Computed values

r2SCAN ΔSCF on r2SCAN+rVV10 geometries predicts that a surface O atom (bonded to H and 2 Zn; accepting an H bond from O; 0.2 Å above the adsorbate-free surface's top heavy atom) beside intact adsorbed SiHCl3 on hydroxylated wurtzite ZnO(0001) surface with 5.6 OH per nm² in bridge sites (coverage 0.92 per nm²) (remark: its lab check passed, but had no case like this; the slab has an unscreened polarization field; the slab's own field lowers the top's lines by roughly 0.2 eV against the substrate's; at best metastable, as a reacted form is lower; a bond of the surface opens) has an O 1s core ionization energy (relative to the vacuum level of the surface with no adsorbate, calibrated using one experimental peak) of 534.76 eV, an O 1s binding energy shift relative to the substrate peak of 1.48 eV and a ΔBE_initial(O 1s) vs. substrate peak of 0.40 eV.
r2SCAN meta-GGA gives the Sc_Si-N_C complex in 4H-SiC (4H polytype, charge 0, on the C site with 4 Si at 1.88 to 1.90 Å and the Si site with 4 C at 1.88 to 1.89 Å, atom: N with 3 Si at 1.83 Å and 1 Sc at 2.11 Å, part of the defect) a ground-state Bader charge of N of -2.26 e.
ωB97M-V//ωB97X-D3(BJ) predicts that the gas-phase reaction MoOF4 + Si(OOH)(OSiH3)3 → Mo(OOSi(OSiH3)3)(OH)F4 (second reactant: a molecular model of a hydroperoxide; surface modeled: silica) (remark: not checked against measurements; the new group bends back onto the metal, which a surface may not allow) has an enthalpy of reaction at 298 K of 15.6 kJ/mol.
DFT-LDA gives thulium-doped ZrO₂ in the polar Pca2_1 phase, Tm on 6.25% of cation sites with compensating V_O on 1.56% of O sites (stress-free, one quasi-random Zr30Tm2O63 cell) a mean static dielectric constant at fixed strain of 24.8, a κ along the long axis a (static, fixed strain) of 21.0, a static dielectric tensor component ε22 at constant strain of 26.1 and an εcc(0) at fixed strain, c being the polar axis of 27.3.
HSE06 hybrid DFT predicts that interstitial O in amorphous Ga-Zn oxide (Ga:Zn = 1:2) (at a site where it rests at charge 0 as a peroxide ion, with O bonded to Ga at 1.86 Å, Zn at 2.09 Å, and O bonded to Zn at 1.91 Å, Zn at 2.12 Å, Fermi level at the conduction band minimum, against ½O2) (remark: a learned potential made the glass; not checked against measurements, and a related check on crystals missed; one site in one model) has a formation energy of the defect in the 0 charge state of 1.21 eV and a formation energy of the defect in the -2 charge state of -1.55 eV.
transition-state theory on HSE06-D3(BJ)//r2SCAN+rVV10 with a ωB97M-V cluster correction predicts that the etch step (*Ge)3Ge(OH) + H2O(g) → (*Ge)2Ge(OH)2 + *GeH (H2O breaking the Ge-Ge back bond) on Ge(111), with one H on each top Ge atom (1.25 nm² cell) (remark: r2SCAN+rVV10 missed its lab check on barriers) has a log10(r/s⁻¹) for barrier crossing per vacant site from the gas at 1 Torr and 25 °C of -28.9, a log10(r/s⁻¹) for barrier crossing per vacant site from the gas at 1 Torr and 250 °C of -15.6, a log10(r/s⁻¹) for barrier crossing per vacant site from the gas at 1 Torr and 600 °C of -8.4, a log10 of the rate constant in s⁻¹ for reaction from the adsorbed state at 25 °C of -23.6, a log10 of the rate constant in s⁻¹ for reaction from the adsorbed state at 250 °C of -8.3 and a log10 of the rate constant in s⁻¹ for reaction from the adsorbed state at 600 °C of -0.2.
DD-PBE0 on HSE06 geometries predicts that the Sc_Al-Be_Al complex in AlN (charge 0, spin 1/2, about C1 symmetry, nucleus: Sc with 4 N at 2.04 to 2.08 Å, part of the defect, 3.78 Å from the atom with the most spin) (remark: not checked against measurements) has a ⁴⁵Sc quadrupolar coupling constant CQ of -11.0 MHz.
HSE06 ΔSCF gives an O atom (bonded to 1 H at 1.00 Å, 1 C at 1.49 Å and 1 Si at 1.90 Å; bonded to the added H; 0.6 Å into the amorphous SiO2 from the interface) at an O vacancy with added H (charge +1; 0.7 Å into the amorphous SiO2 from the interface) in a stack of 4H-SiC(11-20)/SiO₂ interface structure (remark: atoms' shifts narrowly missed their lab check; one small model of the interface; the passivant doesn't stay bonded at the defect) an O 1s core-level shift relative to the same atom in the defect-free structure of 3.03 eV.
r2SCAN+rVV10 gives the reaction CH3(g) + H* → CH4(g) (abstraction by a radical) at a surface Ge atom next to Ge on H-terminated Si(001)-(2×1) (2.36 nm² cell) (remark: its k-points omit Γ, so the gap may be too wide) a vacuum-aligned lowest empty level of the slab after reaction and purge of any gaseous product of -4.11 eV.
GGA-PBEsol gives the band of the O-H stretch of OH bonded to Ru and Si (one mode per cell) at the reacting site before the step O-Ru(EtCp)* + N2H4 → O-Ru(NHNH2)* + EtCpH (earlier: Ru(EtCp)(dmpd) binds at O-H and loses dmpd as Hdmpd; dmpd = 2,4-dimethylpentadienyl) on α-cristobalite SiO₂(101) with a single-silanol density of 4.9 nm⁻² (1.6 nm² cell) (remark: another conformer than in r2SCAN+rVV10) a d_avg of the bonds involved in the stretching mode of 0.984 Å.
transition-state theory on r2SCAN+rVV10 gives the reaction Si-O + H2S → Si-SH + H-O of one molecule with one Si-O bond in a-Si₂N₂O (at one 1.64 Å bond picked as typical, with the attacked Si bonded to 1 O and 3 N, and the leaving O to 2 Si at an angle of 114° to the bond) (remark: not checked against measurements; a learned potential made the glass; other bonds change too; may be several orders of magnitude too high; the highest of 2 saddles; includes the molecule's move from another atom, where it may react more easily; the attacked bond doesn't fully break; no tunnelling or back reaction) a log₁₀ of the elementary-step rate constant in s⁻¹ once the molecule has reached the bond, at 25 °C of -19.9.
rev-vdW-DF2 gives the band of the symmetric N-H stretch of NH2 bonded to Si (2 modes per cell) at the reacting site before the step N-H* + SiMe3(NMe2) → N-SiMe3* + HNMe2 on amorphous Si₃N₄ with 4.3 NH₂/nm² and 4.3 NH/nm² (1.2 nm² cell) (remark: such values missed their lab check in r2SCAN+rVV10; one small patch, and a learned potential made the glass) a harmonic band position averaged over modes with intensities as weights of 3384 cm⁻¹.
LC-ωPBE-D3(BJ)/SMD//B3LYP-D4 gives the aqueous-phase Si-H oxidation of SiF₃-H by H₂O₂ with HF (3 further explicit waters, etchant at 1 mol/L, its parts already together, multistep oxidation) (remark: this method missed its lab check) a G(reactant complex) − G(separated reactants) at 25 °C of 27.5 kJ/mol, a ΔG_TS1 referenced to the separate reactants (Si–O bond making and H transfer, T = 25 °C) of 36.6 kJ/mol, a ΔG(INT) vs. separated reactants (adduct, 25 °C) of 24.2 kJ/mol, a ΔG(isolated reactants → TS2) at 25 °C (H-O forms while Si-H and O-O break in TS2) of 96.5 kJ/mol and a relative Gibbs energy of the post-reaction complex (25 °C, separated reactants as zero) of -480.2 kJ/mol.
TASK on r2SCAN+rVV10 geometries gives 2H-WS2 (P63/mmc) with F on 2.08% of the S sites (7.7×10²⁰ cm⁻³) (bulk layered crystal, periodic array of neutral dopants, at the undoped r2SCAN+rVV10 lattice, site symmetry m, no spin-orbit coupling) (remark: not checked against measurements; another form is close in energy, and other methods may prefer it) a calculated mean energy of the majority-spin in-gap impurity band above the valence band maximum of 0.31 eV, a calculated bottom of the majority-spin impurity band in the band gap, measured from the valence band maximum of 0.27 eV, a calculated majority-spin in-gap impurity band maximum above the valence band edge of 0.33 eV, a majority-spin in-gap impurity band (IB) filling factor of 100 %, a weight of the majority-spin in-gap impurity states on the F site of 6 % and a weight of the majority-spin in-gap impurity band on the neighbors of F of 62 %.
rev-vdW-DF2 predicts that the reaction Ti(CH3CH(CH3)OH)(NH2)* → Ti(NH2)* + CH3CH(CH3)OH* on N/Ti-terminated TiN(100) (remark: this method missed its lab check; only an estimate, as no saddle converged) has an Ea from the adsorbed reactant of 0.52 eV.
ωB97X-D3(BJ) predicts that the transition state of the gas-phase oxidative addition Rh(EtCp) + H2O → RhH(EtCp)(OH) (triplet path) has a breaking O–H bond length of 1.48 Å, a Mayer bond index of the breaking O···H bond of 0.33, a d(Rh–O) of the forming bond of 2.04 Å, a Mayer bond order of the developing rhodium–oxygen bond of 0.59, a d(Rh–H) of the forming bond of 1.58 Å and a Mayer bond order of the developing rhodium–hydrogen bond of 0.63.
r2SCAN meta-GGA predicts that an O atom (bonded to 4 In; 3.28 Å from the defect) at an O vacancy holding one H (charge -1; as H on metal; the missing O was bonded to 3 In and 1 Zn; nearest metals In at 1.9 Å, Zn at 2.2 Å, In at 2.3 Å, In at 2.5 Å and Ga at 3.2 Å) in non-crystalline In–Ga–Zn oxide with [In]:[Ga]:[Zn] = 4:1:1 (remark: such values missed their lab check; a learned potential made the glass; it may ionize in a larger cell; metals trap two of the electrons, and in HSE06 such forms are almost never as stable as charge +1) has a NQCC C_Q for ¹⁷O of 2.50 MHz and a quadrupolar asymmetry parameter ηQ of 0.57.
transition-state theory on RPBE with r2SCAN+rVV10's prefactor gives Rh adatom at a close-packed Au(100) step (remark: the same calculation in r2SCAN+rVV10 missed its lab check on barriers; the adatom is metastable, as it's lower once it enters or rearranges the surface; functionals disagree on its spin) a terrace hopping rate per path at 25 °C of 4.6e-06 s⁻¹, a terrace hopping rate per path at 100 °C of 0.018 s⁻¹, a terrace hopping rate per path at 250 °C of 240 s⁻¹ and a terrace hopping rate per path at 400 °C of 45000 s⁻¹.
HSE06 hybrid DFT predicts that a Hf atom (bonded to 6 O at 2.04 to 2.21 Å; 2.1 Å from the defect's centre; 4.0 Å into the orthorhombic Hf0.5Zr0.5O2 from the interface) at an O vacancy (charge 0; 4.5 Å into the orthorhombic Hf0.5Zr0.5O2 from the interface) in a stack of interface model of orthorhombic Hf₀.₅Zr₀.₅O₂(100) on a-SiO₂ (remark: one small model of the interface; the alloy is an ordered stand-in) has a Hf IAO charge (ground state) of 1.32 e.
RPBE//rev-vdW-DF2 predicts that the reaction Co(CH2CHCH2)(CO)3* → Co(CH2CHCH2)(CO)2* + CO* on Co/Si-terminated CoSi(100) precovered with 6.4 Cl per nm² (1.56 nm² cell) (remark: the surface itself rearranges; the layer rearranges into a higher form than its reference, and a lower one may exist; the barrier may be too high, as the path starts above the reactants' lowest state; the saddle has no imaginary mode on a rigid slab; the reactant is unbound in this method, so this means little) has an Ea from the adsorbed reactant of 0.87 eV.
r2SCAN+rVV10 gives an unsupported (110) slab of rutile GeO₂ (space group P42/mnm) containing 4 cation layers (2×1 cell, with 2 NH3 taken up on each face per 36 Å² cell) (remark: not checked against measurements) a cation interlayer distance d_1,2, counted from the surface and averaged over the two sides of the slab of 3.116 Å and a cation interlayer distance d_2,3, counted from the surface and averaged over the two sides of the slab of 3.112 Å.
HISS gives a La_Hf center in ferroelectric orthorhombic HfO₂ (net spin 2 μB at charge +1 and 1 μB at charge 0, in a metastable form at charge 0) (remark: the same atoms are lower as another defect; such values missed their lab check) a reorganization energy in charge state +1, from the optimized geometry of charge state 0 of 1.27 eV, a Huang–Rhys factor S for relaxation in charge state +1 from the geometry of charge state 0 of 35, an effective mode energy in charge state +1, one-dimensional +1/0 configuration coordinate of 31 meV, a reorganization energy in charge state 0, from the optimized geometry of charge state +1 of 1.69 eV, a Huang–Rhys factor S for relaxation in charge state 0 from the geometry of charge state +1 of 46 and an effective mode energy in charge state 0, one-dimensional +1/0 configuration coordinate of 33 meV.
HSE06 on r2SCAN geometries predicts that an O atom (bonded to 3 In; 3.99 Å from the defect) at interstitial H (charge -1; as a hydroxyl; nearest metals Zn at 2.2 Å, Zn at 2.4 Å, In at 2.5 Å, Zn at 2.7 Å and In at 2.7 Å) in non-crystalline In–Ga–Zn oxide with [In]:[Ga]:[Zn] = 5:1:6 (remark: such values missed their lab check; a learned potential made the glass; it may ionize in a larger cell; metals trap two of the electrons, and in HSE06 such forms are almost never as stable as charge +1) has a NQCC C_Q for ¹⁷O of 5.72 MHz.
r2SCAN meta-GGA predicts that an O atom (bonded to 1 Ga and 3 Zn; 2.92 Å from the defect) at an O vacancy holding two H (charge +2; as one H on metal and a hydroxyl; the missing O was bonded to 2 Ga and 1 Zn; nearest metals Ga at 1.8 Å, Ga at 1.9 Å, Zn at 2.6 Å, Zn at 3.2 Å and Ga at 3.4 Å) in non-crystalline In–Ga–Zn oxide with [In]:[Ga]:[Zn] = 1:3:6 (remark: such values missed their lab check; a learned potential made the glass) has a NQCC C_Q for ¹⁷O of -3.65 MHz and a quadrupolar asymmetry parameter ηQ of 0.89.